DFT results

Task: estimate the hybrid DFT (HSE06) result for rhodium substituting for beryllium in beryllium monoxide (BeO) [P4_2/mnm] (1 out of 16).
Answer: length of lattice vector a 4.692 Å, cell parameter along the c axis 2.742 Å, average distance from the dopant site to its 4 nearest neighbors 2.034 Å and volumetric strain based on volume per atom 6.391 %

Q: What does DFT (r2SCAN) give for a sheet of WMoSSe3?
A: The length of lattice vector a is 3.285 Å, the unit-cell parameter b is 5.684 Å and the geometric thickness (center to center of the outermost atoms) is 3.367 Å.

Task: estimate the DFT (r2SCAN) result for Pd substituting for Cd in zinc-blende CdS [F-43m] (1 in 16).
Answer: length of lattice vector a 5.857 Å, average distance from the dopant site to its 4 nearest neighbors 2.425 Å and volumetric strain based on volume per atom -1.086 %

Q: What does DFT (r2SCAN) give for hafnium substituting for vanadium in cubic zirconium pyrovanadate [Pa-3] (1 out of 8)?
A: The length of lattice vector a is 8.975 Å, the average distance from the dopant site to its 4 nearest neighbors is 1.927 Å and the volumetric strain based on volume per atom is 2.066 %.

Task: estimate the DFT (r2SCAN) result for HgZn5Te6 [P-4m2].
Answer: length of lattice vector a 4.368 Å and cell parameter along the c axis 18.64 Å

Task: estimate the DFT (r2SCAN) result for platinum substituting for palladium (next to 8 Zr) in Pd2Zr3Hf [P4mm] (1 out of 8).
Answer: length of lattice vector a 3.314 Å, cell parameter along the c axis 10.82 Å, average distance from the dopant site to its 8 nearest neighbors 2.895 Å and volumetric strain based on volume per atom -0.071 %

Task: estimate the DFT (r2SCAN) result for Li substituting for Pd in PdAu3 [P63/mmc] (1 in 6).
Answer: length of lattice vector a 5.705 Å, cell parameter along the c axis 4.766 Å, average distance from the dopant site to its 12 nearest neighbors 2.853 Å and volumetric strain based on volume per atom -0.406 %

Q: What does DFT (r2SCAN) give for tin substituting for antimony in BiLi2SbTe4 [P2/m] (1 out of 4)?
A: The length of lattice vector a is 7.532 Å, the unit-cell parameter b is 4.363 Å, the cell parameter along the c axis is 7.542 Å, the average distance from the dopant site to its 6 nearest neighbors is 3.112 Å and the volumetric strain based on volume per atom is -0.399 %.

Q: What does DFT (r2SCAN) give for Al4Y3Ge2 [P31m]?
A: The length of lattice vector a is 7.096 Å and the cell parameter along the c axis is 4.181 Å.

Q: What does DFT (r2SCAN) give for LaAsS [Pnma]?
A: The length of lattice vector a is 17.78 Å, the unit-cell parameter b is 3.973 Å, the cell parameter along the c axis is 4.086 Å, the crystal density is 5.657 g/cm3, the mean nearest-neighbor separation is 2.801 Å and the shortest interatomic distance is 2.553 Å.

Q: What does DFT (r2SCAN) give for Ir2ZrSi [Cmcm]?
A: The length of lattice vector a is 3.735 Å, the unit-cell parameter b is 9.630 Å, the cell parameter along the c axis is 6.899 Å, the crystal density is 13.48 g/cm3, the mean nearest-neighbor separation is 2.506 Å and the shortest interatomic distance is 2.432 Å.

Task: estimate the DFT (r2SCAN) result for germanium substituting for aluminum (site 1 of 2) in Al2Ga3In2P7 [R3m] (with 16.7% germanium).
Answer: length of lattice vector a 3.960 Å, cell parameter along the c axis 67.77 Å, average distance from the dopant site to its 4 nearest neighbors 2.443 Å and volumetric strain based on volume per atom 0.236 %